Calculated properties

Formula & Symmetry & Case & Functional & Remark & E$_{form}$ [eV] \\
\hline
Al6PN2As3 & P31m & neutral Al-on-As antisite, 36-atom cell, from the pure elements & r2SCAN & - & 3.26 \\
chalcopyrite Ga$_{0.5}$Al$_{0.5}$P & - & neutral Al vacancy (VAl), relative to the pure elements, supercell of 32 atoms & r2SCAN & - & 5.30 \\
ordered Ge$_{0.5}$Si$_{2.5}$N$_4$ & I-4 & neutral O interstitial (O$_{\mathrm{i}}$), relative to the pure elements, supercell of 28 atoms & PBE & doubtful & 1.71 \\
AuAg$_3$ & P-6m2 & neutral Au-on-Ag antisite defect (AuAg) (next to 12 Ag), 36-atom host supercell, Ag-rich regime & PBE & doubtful: it includes the strain energy of another functional's geometry & -0.22 \\